crystal	system	method	remark	oxygen K-edge photoabsorption onset (defined by σ reaching 0.25 Mb) [eV]	center of mass of the O K-edge XAS spectrum between 528 and 548 eV [eV]	E_peak (O K-edge XAS, peak 1 of 4) [eV]	position of the 2nd of 4 oxygen K-edge absorption peaks [eV]	energy of the 3rd of 4 peaks in the O K-edge XAS spectrum [eV]	position of the 4th of 4 absorption peaks at the O K edge [eV]
InGaZnO4 (amorphous, quench rate = 270 K/ps)	O atom (neighbours Zn at 2.00 Å (which has 4 O), In at 2.04 Å (5 O), Ga at 2.04 Å (5 O), In at 2.33 Å (5 O); 2.92 Å from the defect) at an O vacancy (charge 0; the missing O was bonded to 2 In and 2 Zn; nearest metals Zn at 1.7 Å, In at 1.9 Å, In at 2.1 Å, Zn at 2.6 Å and Zn at 3.2 Å), 1 eV broadening applied, energy calibrant: measured ZnO peak	r²SCAN with half a core hole	such values missed their lab check; a learned potential made the glass	530.65	538.94	531.9	535.1	540.7	545.7